Calculated properties

PtPbF6 [R-3], using the PdPbF6 cell parameters
functional: DFT (PBEsol)
static εr: 8.6

Ba2Sr2Ca4Si3Ge [I4mm]
functional: PET-OMAD-S (machine-learned potential)
remark: without LO-TO splitting
highest Γ-point phonon frequency: 244 cm^-1

RbLi2ScSb2 [P-3m1]
functional: MACE-MPA-0 (machine-learned potential)
remark: without LO-TO splitting
highest Γ-point phonon frequency: 386 cm^-1

MgY3N [Pm-3m], -1.5% biaxial strain in the (001) plane
functional: DFT (PBEsol)
remark: doubtful: the average over energy may be far from the value at the Fermi level itself, and can even change the other way
density of electronic states g(E) within roughly 0.2 eV on either side of the Fermi level: 1.027 states/eV per atom